According to VASP (HSE06 single points, Freysoldt), fourfold F beside Sn and Mg in polar HfO2 at Δμ(O) = −3 eV has a first-electron thermal trap depth below the CBM of 1.23 eV and an optical ionisation energy of the first captured electron of 2.60 eV.